Cr2ReMoO12 (space group Pm) by PET-MAD-S 1.6 (machine-learned potential) (remark: doubtful: it includes the strain energy of another functional's geometry) → energy of mixing from CrMoO6 and CrReO6 in the P21/m structure -1.770 meV/atom